Computed values

Task: estimate the PET-OMat-S (machine-learned potential) result for hexagonal BaIrTe (#187).
Answer: C44 20.50 GPa and Poisson's ratio (Hill) 0.406

Q: What does MACE-MPA-0 (machine-learned potential) give for tetragonal MgFeO₂ (#123)?
A: The C44 is 61.95 GPa, the Poisson's ratio (Hill) is 0.333, the longitudinal wave speed cL in a polycrystal is 6.645 km/s, the transverse sound velocity vt of the polycrystalline aggregate is 3.326 km/s and the Debye temperature derived from elastic moduli is 505.4 K.

Q: What does PBEsol give for cubic ScPdAgZn (#216)?
A: The C44 is 50.93 GPa, the free-carrier plasma energy averaged over all directions is 5.906 eV, the directionally averaged resistivity–mean free path product is 9.335 10⁻¹⁶ Ω m², the Poisson's ratio (Hill) is 0.391, the longitudinal wave speed cL in a polycrystal is 4.360 km/s and the transverse sound velocity vt of the polycrystalline aggregate is 1.848 km/s.

Task: estimate the PET-OMat-S (machine-learned potential) result for rhombohedral BaMgAu₂ (#166).
Answer: C44 16.97 GPa, Poisson's ratio (Hill) 0.295, longitudinal wave speed cL in a polycrystal 2.854 km/s, transverse sound velocity vt of the polycrystalline aggregate 1.540 km/s and Debye temperature derived from elastic moduli 169.2 K

Q: What does PET-OMAD-S (machine-learned potential) give for hexagonal Nb₂AuC (#194)?
A: The C44 is 72.39 GPa, the Poisson's ratio (Hill) is 0.328, the longitudinal wave speed cL in a polycrystal is 5.054 km/s, the transverse sound velocity vt of the polycrystalline aggregate is 2.558 km/s and the Debye temperature derived from elastic moduli is 349.4 K.

Task: estimate the PET-OMAD-S (machine-learned potential) result for ZrGeC2 (P3m1).
Answer: C44 28.68 GPa, Poisson's ratio (Hill) 0.352, longitudinal wave speed cL in a polycrystal 6.209 km/s, transverse sound velocity vt of the polycrystalline aggregate 2.970 km/s and Debye temperature derived from elastic moduli 411.2 K

Task: estimate the PET-OMat-S (machine-learned potential) result for rhombohedral In₅Al₃P₄Sb₄ (#160).
Answer: C44 21.60 GPa, Poisson's ratio (Hill) 0.288, empirical Vickers hardness estimate 3.699 GPa, longitudinal wave speed cL in a polycrystal 4.253 km/s, transverse sound velocity vt of the polycrystalline aggregate 2.322 km/s and Debye temperature derived from elastic moduli 251.2 K

Experiment gives Al0.5Ga0.5Sb (alloy, F-43m) a Knoop hardness of 335 kgf/mm² (polycrystal).
Q: What does PET-MAD-S 1.6 (machine-learned potential) give for GaAlSb2 (I-42d)?
A: The C44 is 35.46 GPa, the largest normal-mode wavenumber at the simulation cell's Brillouin-zone center is 313.1 cm-1, the Poisson's ratio (Hill) is 0.272, the empirical Vickers hardness estimate is 4.063 GPa, the longitudinal wave speed cL in a polycrystal is 4.215 km/s and the transverse sound velocity vt of the polycrystalline aggregate is 2.360 km/s.

Task: estimate the PBEsol result for cubic NbCuCo₄ (#216).
Answer: C44 107.7 GPa, maximum site-projected spin moment 0.799 Bohr magnetons, Poisson's ratio (Hill) 0.312, longitudinal wave speed cL in a polycrystal 6.205 km/s, transverse sound velocity vt of the polycrystalline aggregate 3.245 km/s and Debye temperature derived from elastic moduli 477.9 K

Task: estimate the PET-MAD-S 1.6 (machine-learned potential) result for tetragonal CsHgF (#129).
Answer: C44 3.73 GPa, Poisson's ratio (Hill) 0.349, longitudinal wave speed cL in a polycrystal 2.024 km/s, transverse sound velocity vt of the polycrystalline aggregate 0.976 km/s and Debye temperature derived from elastic moduli 106.1 K

Task: estimate the PET-MAD-S 1.6 (machine-learned potential) result for Y3LiCu2 (P4/mmm).
Answer: C44 29.00 GPa, Poisson's ratio (Hill) 0.262, longitudinal wave speed cL in a polycrystal 4.105 km/s, transverse sound velocity vt of the polycrystalline aggregate 2.332 km/s and Debye temperature derived from elastic moduli 274.7 K

Task: estimate the PET-MAD-S 1.6 (machine-learned potential) result for tetragonal MgZr₂Rh (#99).
Answer: C44 62.18 GPa, Poisson's ratio (Hill) 0.281, longitudinal wave speed cL in a polycrystal 4.570 km/s, transverse sound velocity vt of the polycrystalline aggregate 2.524 km/s and Debye temperature derived from elastic moduli 310.0 K

Task: estimate the HSE06 result for tetragonal Fe₄HfSi₃ (#123).
Answer: C44 137.5 GPa, Poisson's ratio (Hill) 0.246, longitudinal wave speed cL in a polycrystal 7.244 km/s, transverse sound velocity vt of the polycrystalline aggregate 4.203 km/s and Debye temperature derived from elastic moduli 620.1 K

Task: estimate the MACE-MPA-0 (machine-learned potential) result for CaAgAsO4 (I-4).
Answer: C44 9.45 GPa, Poisson's ratio (Hill) 0.404, longitudinal wave speed cL in a polycrystal 4.017 km/s, transverse sound velocity vt of the polycrystalline aggregate 1.610 km/s and Debye temperature derived from elastic moduli 203.4 K

Task: estimate the HSE06 result for trigonal Ga₂AlPSb₂ (#156).
Answer: C44 33.53 GPa, Poisson's ratio (Hill) 0.245, empirical Vickers hardness estimate 5.679 GPa, longitudinal wave speed cL in a polycrystal 4.886 km/s, transverse sound velocity vt of the polycrystalline aggregate 2.839 km/s and Debye temperature derived from elastic moduli 315.9 K

Q: What does PET-OMAD-S (machine-learned potential) give for rhombohedral KVCl₆ (#148)?
A: The C44 is 8.14 GPa, the Poisson's ratio (Hill) is 0.307, the longitudinal wave speed cL in a polycrystal is 2.717 km/s, the transverse sound velocity vt of the polycrystalline aggregate is 1.434 km/s and the Debye temperature derived from elastic moduli is 164.9 K.

Q: What does LDA give for cubic PdGa₂ (#225)?
A: The C44 is 27.61 GPa, the Poisson's ratio (Hill) is 0.416, the longitudinal wave speed cL in a polycrystal is 4.299 km/s, the transverse sound velocity vt of the polycrystalline aggregate is 1.627 km/s and the Debye temperature derived from elastic moduli is 215.5 K.

Q: What does PET-OMAD-S (machine-learned potential) give for tetragonal MoPt (#123)?
A: The C44 is 182.5 GPa, the Poisson's ratio (Hill) is 0.269, the longitudinal wave speed cL in a polycrystal is 5.496 km/s, the transverse sound velocity vt of the polycrystalline aggregate is 3.090 km/s and the Debye temperature derived from elastic moduli is 416.4 K.

Task: estimate the Stillinger-Weber (force field) result for trigonal Cd₂Zn₂SSe₃ (#156).
Answer: C44 28.91 GPa, Poisson's ratio (Hill) 0.276, longitudinal wave speed cL in a polycrystal 4.529 km/s, transverse sound velocity vt of the polycrystalline aggregate 2.517 km/s and Debye temperature derived from elastic moduli 287.6 K

Task: estimate the MACE-MPA-0 (machine-learned potential) result for RuCu2Ag (P3m1).
Answer: C44 42.11 GPa, Poisson's ratio (Hill) 0.339, longitudinal wave speed cL in a polycrystal 4.623 km/s, transverse sound velocity vt of the polycrystalline aggregate 2.280 km/s and Debye temperature derived from elastic moduli 315.5 K

Task: estimate the SevenNet-0 (machine-learned potential) result for Hg2Cd4S3Se3 (P3m1).
Answer: C44 11.39 GPa, Poisson's ratio (Hill) 0.370, longitudinal wave speed cL in a polycrystal 3.324 km/s, transverse sound velocity vt of the polycrystalline aggregate 1.509 km/s and Debye temperature derived from elastic moduli 166.0 K

Q: What does PET-OMAD-S (machine-learned potential) give for rhombohedral MgGeN₂ (#166)?
A: The C44 is 123.9 GPa, the Poisson's ratio (Hill) is 0.187, the longitudinal wave speed cL in a polycrystal is 8.512 km/s, the transverse sound velocity vt of the polycrystalline aggregate is 5.280 km/s and the Debye temperature derived from elastic moduli is 819.4 K.

Q: What does PET-OMat-S (machine-learned potential) give for PtIr2CuAl4 (P4mm)?
A: The C44 is 97.58 GPa and the Poisson's ratio (Hill) is 0.335.

Task: estimate the Stillinger-Weber (force field) result for trigonal Zn₈Se₃Te₅ (#156).
Answer: C44 26.01 GPa, Poisson's ratio (Hill) 0.320, longitudinal wave speed cL in a polycrystal 4.488 km/s, transverse sound velocity vt of the polycrystalline aggregate 2.311 km/s and Debye temperature derived from elastic moduli 259.2 K